Simulation summary

2H-phase WS₂ (P63/mmc) with 3.12% V-for-W substitution (dopant concentration 5.7×10²⁰ cm⁻³) (layered bulk, neutral dopants in a periodic supercell, undoped r2SCAN+rVV10 lattice parameters, without SOC) was studied in LAK on r2SCAN+rVV10 geometries (remark: not checked against measurements), where its Fermi level below the valence band edge equals 0.329 eV and its Fermi level below the conduction band edge equals 1.474 eV.

HfS₂ (P-3m1) with 5.56% of the S sites occupied by N (1.7×10²¹ cm⁻³) (layered bulk, neutral dopants in a periodic supercell, undoped r2SCAN+rVV10 lattice parameters, without SOC) was studied in r2SCAN on r2SCAN+rVV10 geometries (remark: not checked against measurements), where its Fermi level below the valence band edge (undoped host with as many holes in rigid bands) equals 0.263 eV and its density of states at the Fermi level (undoped host with as many holes in rigid bands) equals 1e+22 per eV per cm³.

calcium-doped GaAs (F-43m) with a dopant concentration of 3.4×10²⁰ atoms/cm³ (1.56% of the gallium replaced) (without spin-orbit coupling, periodic arrangement of neutral dopant atoms, undoped bulk r2SCAN cell dimensions) was studied in r²SCAN (remark: not checked against measurements), where its Fermi level below the valence band edge (undoped host with as many holes in jellium) equals 0.143 eV.

the P-4m2 phase of InAlP₂ with cadmium substituted for 3.12% of its indium atoms (3.4×10²⁰ dopants per cm³) (ordered alloy, neutral dopants in a periodic supercell, undoped r2SCAN lattice parameters, without SOC) was studied in TASK on r2SCAN geometries (remark: not checked against measurements), where its Fermi level below the valence band edge (undoped host with as many holes in rigid bands) equals 0.155 eV and its density of states at the Fermi level (undoped host with as many holes in rigid bands) equals 4.1e+21 per eV per cm³.

InAlP2 (P-4m2) with Be on 12.5% of the In sites (1.4×10²¹ cm⁻³) (ordered alloy, periodic array of neutral dopants, at the undoped r2SCAN lattice, no spin-orbit coupling) was studied in HSE06 on r2SCAN geometries (remark: not checked against measurements), where its Fermi level below the valence band edge equals 0.300 eV and its Fermi level below the conduction band edge equals 2.541 eV.

Within TASK on r2SCAN geometries, 4H-SiC (space group P6₃mc) in which Be replaces 2.78% of the Si atoms (1.3×10²¹ cm⁻³) (periodic supercell, dopant charge state q = 0, h site next to 4 C, undoped r2SCAN cell parameters, site point group 3m, SOC not included) (remark: not checked against measurements; another form is close in energy, and other methods may prefer it) is found to have a Fermi level below the valence band edge (undoped host with as many holes in jellium) of 0.319 eV.

lithium-doped ZnTe (F-43m) with a dopant concentration of 2.8×10²⁰ atoms/cm³ (1.56% of the zinc replaced) (neutral dopants in a periodic supercell, lattice constants fixed at the undoped r2SCAN+rVV10 values, without SOC) was studied in TASK on r2SCAN geometries (remark: not checked against measurements), where its Fermi level below the valence band edge (undoped host with as many holes in rigid bands) equals 0.104 eV and its density of states at the Fermi level (undoped host with as many holes in rigid bands) equals 4.1e+21 per eV per cm³.

Within LAK on r2SCAN geometries, CdTe (F-43m) with P on 1.56% of the Te sites (2.3×10²⁰ cm⁻³) (periodic array of neutral dopants, at the undoped r2SCAN+rVV10 lattice, no spin-orbit coupling) (remark: not checked against measurements) is found to have a Fermi level below the valence band edge of 0.077 eV and a Fermi level below the conduction band edge of 1.465 eV.

Within LAK on r2SCAN geometries, ZnTe (F-43m) with N on 6.25% of the Te sites (1.1×10²¹ cm⁻³) (periodic array of neutral dopants, at the undoped r2SCAN+rVV10 lattice, no spin-orbit coupling) (remark: not checked against measurements) is found to have a Fermi level below the valence band edge of 0.205 eV and a Fermi level below the conduction band edge of 1.723 eV.

the P-4m2 phase of GaAlAs₂ with cadmium substituted for 6.25% of its aluminum atoms (6.8×10²⁰ dopants per cm³) (ordered alloy, neutral dopants in a periodic supercell, undoped r2SCAN lattice parameters, without SOC) was studied in LAK on r2SCAN geometries (remark: not checked against measurements), where its Fermi level below the valence band edge (undoped host with as many holes in rigid bands) equals 0.185 eV and its density of states at the Fermi level (undoped host with as many holes in rigid bands) equals 5.9e+21 per eV per cm³.

GaSb (F-43m) with Sn on 3.12% of the Sb sites (5.5×10²⁰ cm⁻³) (periodic array of neutral dopants, at the undoped r2SCAN+rVV10 lattice, no spin-orbit coupling) was studied in LAK on r2SCAN geometries (remark: not checked against measurements), where its Fermi level below the valence band edge (undoped host with as many holes in rigid bands) equals 0.255 eV and its density of states at the Fermi level (undoped host with as many holes in rigid bands) equals 3.4e+21 per eV per cm³.

Within r²SCAN, the P-4m2 phase of InAlP₂ with cadmium substituted for 6.25% of its aluminum atoms (6.8×10²⁰ dopants per cm³) (ordered alloy, neutral dopants in a periodic supercell, undoped r2SCAN lattice parameters, without SOC) (remark: not checked against measurements) is found to have a Fermi level below the valence band edge (undoped host with as many holes in jellium) of 0.211 eV.

sodium-doped ZnSe (F-43m) with a dopant concentration of 6.9×10²⁰ atoms/cm³ (3.12% of the zinc replaced) (without spin-orbit coupling, periodic arrangement of neutral dopant atoms, undoped bulk r2SCAN cell dimensions) was studied in HSE06 on r2SCAN geometries (remark: not checked against measurements), where its Fermi level below the valence band edge (undoped host with as many holes in jellium) equals 0.151 eV.

the P-4m2 phase of Si₃Ge with gallium substituted for 1.56% of its germanium atoms (1.9×10²⁰ dopants per cm³) (ordered alloy, neutral dopants in a periodic supercell, undoped r2SCAN lattice parameters, without SOC) was studied in TASK on r2SCAN geometries (remark: not checked against measurements), where its Fermi level below the valence band edge equals 0.130 eV and its Fermi level below the conduction band edge equals 0.857 eV.

the P-4m2 phase of InAlP₂ with beryllium substituted for 3.12% of its indium atoms (3.4×10²⁰ dopants per cm³) (ordered alloy, neutral dopants in a periodic supercell, undoped r2SCAN lattice parameters, without SOC) was studied in TASK on r2SCAN geometries (remark: not checked against measurements), where its Fermi level below the valence band edge equals 0.149 eV and its Fermi level below the conduction band edge equals 2.724 eV.

Within HSE06 on r2SCAN geometries, the P-4m2 phase of Si₃Ge with indium substituted for 3.12% of its germanium atoms (3.8×10²⁰ dopants per cm³) (ordered alloy, neutral dopants in a periodic supercell, undoped r2SCAN lattice parameters, without SOC) (remark: not checked against measurements) is found to have a Fermi level below the valence band edge (undoped host with as many holes in jellium) of 0.186 eV.

cadmium-doped InSb (F-43m) with a dopant concentration of 9.0×10²⁰ atoms/cm³ (6.25% of the indium replaced) (neutral dopants in a periodic supercell, lattice constants fixed at the undoped r2SCAN+rVV10 values, without SOC) was studied in TASK on r2SCAN geometries (remark: not checked against measurements), where its Fermi level below the valence band edge equals 0.307 eV and its Fermi level below the conduction band edge equals 0.740 eV.

Within r²SCAN, the P-4m2 phase of Si₃Ge with thallium substituted for 1.04% of its silicon atoms (3.8×10²⁰ dopants per cm³) (ordered alloy host, neutral periodic dopants, site surrounded by 2 Si and 2 Ge, undoped r2SCAN lattice kept, Wyckoff site symmetry mm2, no SOC) (remark: not checked against measurements; another form is close in energy, and other methods may prefer it) is found to have a Fermi level below the valence band edge (undoped host with as many holes in jellium) of 0.187 eV.

nitrogen-doped CdTe (F-43m) with a dopant concentration of 4.5×10²⁰ atoms/cm³ (3.12% of the tellurium replaced) (neutral dopants in a periodic supercell, lattice constants fixed at the undoped r2SCAN+rVV10 values, without SOC) was studied in r²SCAN (remark: not checked against measurements), where its Fermi level below the valence band edge equals 0.111 eV and its Fermi level below the conduction band edge equals 1.102 eV.

Within r²SCAN, beryllium-doped AlAs (F-43m) with a dopant concentration of 6.8×10²⁰ atoms/cm³ (3.12% of the aluminum replaced) (without spin-orbit coupling, periodic arrangement of neutral dopant atoms, undoped bulk r2SCAN cell dimensions) (remark: not checked against measurements) is found to have a Fermi level below the valence band edge (undoped host with as many holes in rigid bands) of 0.144 eV and a density of states at the Fermi level (undoped host with as many holes in rigid bands) of 7e+21 per eV per cm³.

Within TASK on r2SCAN geometries, the P-4m2 phase of Si₃Ge with indium substituted for 0.521% of its silicon atoms (1.9×10²⁰ dopants per cm³) (ordered alloy host, neutral periodic dopants, site surrounded by 2 Si and 2 Ge, undoped r2SCAN lattice kept, Wyckoff site symmetry mm2, no SOC) (remark: not checked against measurements; another form is close in energy, and other methods may prefer it) is found to have a Fermi level below the valence band edge (undoped host with as many holes in jellium) of 0.138 eV.

the P-4m2 phase of GaAlAs₂ with beryllium substituted for 6.25% of its aluminum atoms (6.8×10²⁰ dopants per cm³) (ordered alloy, neutral dopants in a periodic supercell, undoped r2SCAN lattice parameters, without SOC) was studied in HSE06 on r2SCAN geometries (remark: not checked against measurements), where its Fermi level below the valence band edge (undoped host with as many holes in rigid bands) equals 0.188 eV and its density of states at the Fermi level (undoped host with as many holes in rigid bands) equals 5.7e+21 per eV per cm³.

Within r²SCAN, cubic SiC (3C, F-43m) doped with 7.6×10²⁰ cm⁻³ B (1.56% of the Si sites) (without spin-orbit coupling, periodic arrangement of neutral dopant atoms, undoped bulk r2SCAN cell dimensions) (remark: not checked against measurements) is found to have a Fermi level below the valence band edge (undoped host with as many holes in rigid bands) of 0.096 eV and a density of states at the Fermi level (undoped host with as many holes in rigid bands) of 1.1e+22 per eV per cm³.

silicon-doped AlSb (F-43m) with a dopant concentration of 5.4×10²⁰ atoms/cm³ (3.12% of the antimony replaced) (neutral dopants in a periodic supercell, lattice constants fixed at the undoped r2SCAN+rVV10 values, without SOC) was studied in HSE06 on r2SCAN geometries (remark: not checked against measurements), where its Fermi level below the valence band edge (undoped host with as many holes in rigid bands) equals 0.177 eV and its density of states at the Fermi level (undoped host with as many holes in rigid bands) equals 4.6e+21 per eV per cm³.

Within HSE06 on r2SCAN+rVV10 geometries, γ-InSe:P (R3m) with 3.12% of Se replaced by P (5.3 × 10^20 cm^-3) (bulk layered material, dopants in the neutral charge state, periodically repeated, on the site beside 3 In below the midplane of its layer (along z), pristine-host r2SCAN+rVV10 cell, 3m point symmetry, without SOC) (remark: not checked against measurements; another form is close in energy, and other methods may prefer it) is found to have a Fermi level below the valence band edge (undoped host with as many holes in jellium) of 0.333 eV.

the P-4m2 phase of GaAlAs₂ with carbon substituted for 3.12% of its arsenic atoms (6.8×10²⁰ dopants per cm³) (ordered alloy, neutral dopants in a periodic supercell, undoped r2SCAN lattice parameters, without SOC) was studied in TASK on r2SCAN geometries (remark: not checked against measurements), where its Fermi level below the valence band edge equals 0.183 eV and its Fermi level below the conduction band edge equals 2.139 eV.

Sn-doped GaAs (F-43m, 6.25% of As sites substituted, 1.4×10²¹ cm⁻³) (without spin-orbit coupling, periodic arrangement of neutral dopant atoms, undoped bulk r2SCAN cell dimensions) was studied in LAK on r2SCAN geometries (remark: not checked against measurements), where its Fermi level below the valence band edge (undoped host with as many holes in rigid bands) equals 0.342 eV and its density of states at the Fermi level (undoped host with as many holes in rigid bands) equals 6.5e+21 per eV per cm³.

Zn-doped GaAlAs₂ (P-4m2, 1.4×10²¹ cm⁻³, 12.5% of Ga sites substituted) (ordered alloy, neutral dopants in a periodic supercell, undoped r2SCAN lattice parameters, without SOC) was studied in LAK on r2SCAN geometries (remark: not checked against measurements), where its Fermi level below the valence band edge (undoped host with as many holes in jellium) equals 0.284 eV.

Within r²SCAN, phosphorus-doped ZnSe (F-43m) with a dopant concentration of 6.9×10²⁰ atoms/cm³ (3.12% of the selenium replaced) (without spin-orbit coupling, periodic arrangement of neutral dopant atoms, undoped bulk r2SCAN cell dimensions) (remark: not checked against measurements) is found to have a Fermi level below the valence band edge (undoped host with as many holes in rigid bands) of 0.143 eV and a density of states at the Fermi level (undoped host with as many holes in rigid bands) of 7.3e+21 per eV per cm³.